Compound & Symmetry & Functional & Atomic volume [A^3/atom] \\
\hline
Pt$_{2}$Ga$_{13}$ intermetallic & P-1 & r2SCAN & 18.1 \\
CsK3Cu2P2 & Pm & r2SCAN+rVV10 & 27.2 \\
Sr$_{3}$Zn$_{9}$Ga$_{2}$ intermetallic & Immm & r2SCAN & 20.1 \\
Na$_{3}$Li$_{2}$Co$_{3}$N$_{3}$ (sodium lithium cobalt nitride) & P-62m & r2SCAN & 14.3 \\